Within HSE06, a vanadium-for-Ta substitution in barium lanthanum tantalum oxide Ba2LaTaO6 (C2/m) (substituted fraction x = 1/4) is found to have a lattice constant a of 10.46 Å, a lattice constant b of 6.053 Å, a unit-cell parameter c of 6.114 Å, a ⟨d_NN⟩ (dopant site, 6-fold coordination) of 1.899 Å and a change in cell volume per atom of -1.674 %.

Within r2SCAN, a F-for-O substitution in a sheet of nickel oxide NiO2 (substituted fraction x = 1/24) is found to have a lattice constant a of 2.782 Å, a thickness excluding van der Waals radii of 2.059 Å, a ⟨d_NN⟩ (dopant site, 3-fold coordination) of 1.975 Å and a relative change in area per atom of 0.630 %.

A Zn-for-Ag substitution in LaPt4Ag intermetallic (F-43m) (substituted fraction x = 1/8) was studied in r2SCAN, where its lattice constant a equals 7.634 Å, its ⟨d_NN⟩ (dopant site, 16-fold coordination) equals 3.192 Å and its change in cell volume per atom equals -0.117 %.

Within r2SCAN, a Si-for-N substitution in Zr2N2Se (P63/mmc) (substituted fraction x = 1/16) is found to have a lattice constant a of 3.711 Å, a unit-cell parameter c of 13.24 Å, a ⟨d_NN⟩ (dopant site, 4-fold coordination) of 2.537 Å and a change in cell volume per atom of 3.129 %.

the tantalum niobium nitride Ta2NbN3 (P-6) was studied in r2SCAN, where its lattice constant a equals 5.217 Å and its unit-cell parameter c equals 2.913 Å.

Within r2SCAN, a Si-for-Sb substitution in SbPS4 (C2221) (substituted fraction x = 1/8) is found to have a lattice constant a of 6.941 Å, a lattice constant b of 9.203 Å, a unit-cell parameter c of 9.813 Å, a ⟨d_NN⟩ (dopant site, 4-fold coordination) of 2.175 Å and a change in cell volume per atom of -1.580 %.

Within r2SCAN, ordered Zr0.5Ti0.5SiSe (P4mm) is found to have a lattice constant a of 3.520 Å and a unit-cell parameter c of 8.676 Å.

Within HSE06, a Br-for-Se substitution in BeAg2SiSe4 (I-4) (substituted fraction x = 1/16) is found to have a lattice constant a of 5.905 Å, a unit-cell parameter c of 10.50 Å, a ⟨d_NN⟩ (dopant site, 4-fold coordination) of 2.717 Å and a change in cell volume per atom of 1.914 %.

the silver zinc indium sulfide AgZn2InS4 (I-42m) was studied in r2SCAN, where its lattice constant a equals 5.588 Å and its unit-cell parameter c equals 11.23 Å.

Within PBEsol, Ag substituting for Pb in PbSn2S3 (P-3m1) (1 in 4) is found to have a lattice constant a of 4.026 Å, a unit-cell parameter c of 10.05 Å, a ⟨d_NN⟩ (dopant site, 6-fold coordination) of 2.803 Å and a change in cell volume per atom of -2.889 %.

A Se-for-Cl substitution in PbFCl-type GdOCl (substituted fraction x = 1/8) was studied in PBEsol, where its lattice constant a equals 3.899 Å, its unit-cell parameter c equals 6.743 Å, its ⟨d_NN⟩ (dopant site, 18-fold coordination) equals 3.334 Å and its change in cell volume per atom equals 1.414 %.

A vanadium-for-Zr substitution in Zr2PdAl3 intermetallic (R-3m) (substituted fraction x = 1/8) was studied in r2SCAN, where its lattice constant a equals 5.336 Å, its unit-cell parameter c equals 12.49 Å, its ⟨d_NN⟩ (dopant site, 16-fold coordination) equals 3.097 Å and its change in cell volume per atom equals -1.312 %.

In5GaSb6 (P2) was studied in r2SCAN, where its lattice constant a equals 6.487 Å, its lattice constant b equals 6.490 Å and its unit-cell parameter c equals 10.25 Å.

Cl substituting for Te (7-fold site) in KNaPtTe2 (Cmc21) (1 in 12) was studied in r2SCAN, where its lattice constant a equals 3.992 Å, its lattice constant b equals 12.09 Å, its unit-cell parameter c equals 12.37 Å, its ⟨d_NN⟩ (dopant site, 2-fold coordination) equals 2.894 Å and its change in cell volume per atom equals -1.464 %.

NbCo4Cu intermetallic (F-43m) was studied in r2SCAN, where its lattice constant a equals 6.631 Å.

Within r2SCAN, Cu substituting for Ag in Ag4SSe (P4mm) (1 in 16) is found to have a lattice constant a of 5.787 Å, a unit-cell parameter c of 4.174 Å, a ⟨d_NN⟩ (dopant site, 6-fold coordination) of 2.625 Å and a change in cell volume per atom of -1.125 %.

NaScP2S6 (Fdd2) was studied in r2SCAN, where its lattice constant a equals 8.273 Å, its lattice constant b equals 11.27 Å and its unit-cell parameter c equals 21.77 Å.

MgHfNi2 (P4/mmm) was studied in r2SCAN, where its lattice constant a equals 4.397 Å, its unit-cell parameter c equals 3.041 Å, its calculated density equals 9.043 g/cm3, its average distance from each atom to its closest neighbor equals 2.673 Å and its mean nearest-neighbour (NN) distance of hafnium for a coordination number of 14 equals 2.850 Å.

Hf3Te (P1) was studied in r2SCAN, where its lattice constant a equals 5.596 Å, its lattice constant b equals 8.410 Å and its unit-cell parameter c equals 8.410 Å.

Zr substituting for Sn in Sr2SnO4 (P42/ncm) (1 in 4) was studied in r2SCAN, where its lattice constant a equals 5.793 Å, its unit-cell parameter c equals 12.53 Å, its ⟨d_NN⟩ (dopant site, 6-fold coordination) equals 2.082 Å and its change in cell volume per atom equals 0.907 %.

ordered In0.5Ga0.5As0.25Sb0.75 (Pm) was studied in r2SCAN, where its lattice constant a equals 7.257 Å, its lattice constant b equals 4.373 Å and its unit-cell parameter c equals 7.631 Å.

Within r2SCAN+rVV10, a Sb-for-Te substitution (site 2 of 2) in ordered WSe1.5Te0.5 (P3m1) (16.7% Sb-doped) is found to have a lattice constant a of 3.355 Å, a unit-cell parameter c of 26.89 Å, a ⟨d_NN⟩ (dopant site, 3-fold coordination) of 2.779 Å and a change in cell volume per atom of -0.323 %.

Zr substituting for Hf in Hf2Nb2TiC5 (R-3m) (16.7% Zr) was studied in r2SCAN, where its lattice constant a equals 3.199 Å, its unit-cell parameter c equals 39.10 Å, its ⟨d_NN⟩ (dopant site, 6-fold coordination) equals 2.308 Å and its change in cell volume per atom equals 0.334 %.

Within r2SCAN+rVV10, ordered MoS0.75Se0.5Te0.75 (Pm) is found to have a lattice constant a of 5.751 Å, a lattice constant b of 3.345 Å and a unit-cell parameter c of 13.55 Å.